Simulation summary

Compound; Symmetry; Case; Theory; Remark; Result
zinc-blende ZnS; F-43m; Br on S's site; DD-RSH-CAM; -; "shortest Br–Zn separation, defect charge +1 2.58 Å; Δr(Br) from the lattice site, q = +1 0.00 Å"
beta-trisilicon tetranitride; -; Ag atom occupying a Si lattice site, charge +1, spin 2, about Cs symmetry, nucleus: Ag with 4 N at 2.02 to 2.05 Å, part of the defect, 2.03 Å from the atom with the most spin; HSE06; "transition-metal guests' couplings missed their lab check; the ground state is unsure; the orbital term is left out, and may be large"; silver-107 anisotropic hyperfine interaction parameter b (with A∥ = a + 2b) -1.71 MHz